DFT results

Si₇C₄Ge₃ (Cm, #8)
functional: PET-OMAD-S (machine-learned potential)
lowest optical phonon frequency at Γ (imaginary shown as negative): 75.77 1/cm

WSSe (P-3m1, #164), -0.75% [11-20] uniaxial strain
functional: CHGNet 0.3.0+D3(BJ) (machine-learned potential)
lowest optical phonon frequency at Γ (imaginary shown as negative): 18.76 1/cm

KNbH₃ (Pm-3m, #221), -2% isotropic strain within the (111) plane
functional: DFT (PBE)
lowest optical phonon frequency at Γ (imaginary shown as negative): 171.7 1/cm

Ba₂InVO₆ (P4/mmm, #123)
functional: PET-MAD-S 1.6 (machine-learned potential)
lowest optical phonon frequency at Γ (imaginary shown as negative): -455.2 1/cm

CuInW2O8 (P2)
functional: MACE-MPA-0 (machine-learned potential)
lowest optical phonon frequency at Γ (imaginary shown as negative): 81.73 1/cm

Si₃Ge₅ (Pmm2, #25), -0.75% isotropic strain within the (100) plane
functional: PET-OMat-S (machine-learned potential)
lowest optical phonon frequency at Γ (imaginary shown as negative): 81.91 1/cm

GaAl₂BAs₄ (Pmm2, #25)
functional: DFT (PBEsol)
lowest optical phonon frequency at Γ (imaginary shown as negative): 68.85 1/cm

W₄Se₅Te₃ (Pm, #6)
functional: PET-OMat-S+D3(BJ) (machine-learned potential)
lowest optical phonon frequency at Γ (imaginary shown as negative): 20.56 1/cm

Na3LiS4 (P-3m1)
functional: DFT (LDA)
lowest optical phonon frequency at Γ (imaginary shown as negative): 40.57 1/cm

CdZnSe₂ (P3m1, #156)
functional: DFT (PBEsol)
lowest optical phonon frequency at Γ (imaginary shown as negative): 39.93 1/cm

ThOs₂B₂ (Fddd, #70), +0.5% isotropic strain within the (010) plane
functional: SevenNet-l3i5 (machine-learned potential)
lowest optical phonon frequency at Γ (imaginary shown as negative): 51.26 1/cm

TiNbCN (P4/mmm, #123)
functional: WC
lowest optical phonon frequency at Γ (imaginary shown as negative): 235.9 1/cm

Co₄GeP (P-6m2, #187)
functional: SevenNet-0 (machine-learned potential)
lowest optical phonon frequency at Γ (imaginary shown as negative): -158.1 1/cm

HfNb₄C₂N₃ (R3m, #160)
functional: PET-MAD-S 1.6 (machine-learned potential)
lowest optical phonon frequency at Γ (imaginary shown as negative): 83.56 1/cm

HfO2 (P42/nmc), +1.6% uniaxial strain along [100]
functional: DFT (r2SCAN)
lowest optical phonon frequency at Γ (imaginary shown as negative): -67.34 1/cm
average ε_∞: 4.731
polarization-averaged long-wavelength refractive index: 2.175
experiment: unstrained HfO2 (phase not stated): electronic permittivity = 4 (refractive index squared), refractive index = 1.95 (infrared)

As₂Se₃, 2D sheet
functional: DFT (r2SCAN)
remark: doubtful: it relaxed to a cell whose proportions differ from the given one's by over 8%
lowest optical phonon frequency at Γ (imaginary shown as negative): 24.14 1/cm

BC8 Si, +2% isotropic strain within the (001) plane
functional: EDIP (force field)
lowest optical phonon frequency at Γ (imaginary shown as negative): 61.09 1/cm

SiGe (R-3m, #166), +2% isotropic strain within the (0001) plane
functional: MS2
lowest optical phonon frequency at Γ (imaginary shown as negative): 87.86 1/cm

SnSSe (P-3m1), -2.4% biaxial strain in the (0001) plane, other dimensions held
functional: PBE+D3(BJ)
lowest optical phonon frequency at Γ (imaginary shown as negative): 30.29 1/cm

trigonal Te
functional: r²SCAN+D3(BJ)
lowest optical phonon frequency at Γ (imaginary shown as negative): 88.26 1/cm

GeHf2N4 (Pm)
functional: DFT (PBEsol)
lowest optical phonon frequency at Γ (imaginary shown as negative): 32.64 1/cm
average ε_∞: 6.506
polarization-averaged long-wavelength refractive index: 2.551

Al₂PAs (P-4m2, #115), -1% [110] uniaxial strain
functional: DFT (PBEsol)
lowest optical phonon frequency at Γ (imaginary shown as negative): 82.79 1/cm

AgAlSSe (R3m, #160), +3% isotropic strain within the (0001) plane
functional: DFT (PBEsol)
lowest optical phonon frequency at Γ (imaginary shown as negative): 46.54 1/cm

HfZr3S8 (I-42m)
functional: SevenNet-0+D3(BJ) (machine-learned potential)
lowest optical phonon frequency at Γ (imaginary shown as negative): 59.43 1/cm